Computed values

When the neutral Pt self-interstitial (Ptᵢ) in AlLaO₆Pt in P312, #149 (calculated in a cell of 27 atoms) is calculated with r2SCAN meta-GGA, the electronic DOS in a window of about ±0.4 eV centered on the Fermi energy is 0.462 states/eV per atom.
When a neutral As vacancy (site 1 of 2) in In6P2As3Sb in P2/m (24-atom cell) is calculated with r2SCAN meta-GGA, the electronic DOS in a window of about ±0.4 eV centered on the Fermi energy is 0.354 states/eV per atom.
We ran GGA-PBEsol on a substitutional Zn impurity at the Cu site (Zn_Cu) in Au₂CuIn₂Sn in P4̄m2, #115 (on 1 of 4 sublattice sites) and found that its electronic DOS in a window of about ±0.4 eV centered on the Fermi energy is 0.357 states/eV per atom.
We ran MS-B86bl on Hf₄NbS₁₀ in C2/m, #12 and found that its electronic DOS in a window of about ±0.4 eV centered on the Fermi energy is 0.265 states/eV per atom.
We ran mBEEF on AgGa₂Pt₂ in P4/mbm, #127 and found that its electronic DOS in a window of about ±0.4 eV centered on the Fermi energy is 0.225 states/eV per atom.
When a substitutional Cu impurity at the Pt site (Cu_Pt) in Pt₂Sn₃ in P6₃/mmc, #194 (25% Cu-doped) is calculated with WC, the electronic DOS in a window of about ±0.4 eV centered on the Fermi energy is 0.340 states/eV per atom.
When the neutral As self-interstitial (Asᵢ) in AsIPb₂ in R3m, #160 (calculated in a cell of 28 atoms) is calculated with GGA-PBEsol, the electronic DOS in a window of about ±0.4 eV centered on the Fermi energy is 0.238 states/eV per atom.
We ran HSE06 hybrid DFT on NO₂Zr₈ in P3̄m1, #164 and found that its electronic DOS in a window of about ±0.4 eV centered on the Fermi energy is 0.580 states/eV per atom.
When neutral H at an interstitial site (Hᵢ) in Ga₆MgZn in P4/mmm, #123 (calculated in a cell of 32 atoms) is calculated with vdW-DF3-opt2, the electronic DOS in a window of about ±0.4 eV centered on the Fermi energy is 0.355 states/eV per atom.
When MoSi₃Ti₄ in Cmmm, #65 is calculated with r²SCAN+D3(BJ), the electronic DOS in a window of about ±0.4 eV centered on the Fermi energy is 0.720 states/eV per atom.
We ran HSE06 hybrid DFT on NaCl-type plutonium monoantimonide and found that its electronic DOS in a window of about ±0.4 eV centered on the Fermi energy is 1.361 states/eV per atom, its spin polarisation near the Fermi level is 85.67 % and its maximum site-projected spin moment is 5.008 μ_B. As measured, PuSb (Fm-3m) has an ordered moment of 0.75 μB (NaCl type, for Pu, ferromagnetic phase).
When Sn substituting for Pd in Pd2In3 in P-3m1 (1 in 12) is calculated with optB88-vdW (remark: doubtful), the electronic DOS in a window of about ±0.4 eV centered on the Fermi energy is 0.274 states/eV per atom.